DFT results

Compound  Space group  Theory  Density of electronic states g(E) within roughly 0.4 eV on either side of the Fermi level [states/eV per atom]  Alloy formation enthalpy from the P-3m1 parent compounds NbWOs6 and CrWOs6 [meV per atom]
NbCrW2Os12  P3m1, trigonal  PBEsol  0.848  8.709